Computed values

Compound & Symmetry & Theory & Real part of the dielectric constant at a wavelength of 633 nm & ε$_2$ at 633 nm \\
\hline
La$_2$PdCu$_3$Sn$_4$ & P$\bar{4}$m2 & DFT (r2SCAN) & -2.9 & 18 \\